Calculated properties

[DD-r2SCAN + one-dimensional multiphonon theory with HSE06 coupling] diamond cubic Si in Fd-3m, Bi on Si's site next to S on Si's site, net spin 0 μB at charge +1 and 1 μB at charge 0 (remark: it has rearranged away from the named sites; from an extrapolated curve; other routes probably dominate; such values missed their lab check badly, and real capture can be far faster): direct multiphonon electron capture cross-section at 300 K, charge state +1 = 7.2e-15 cm²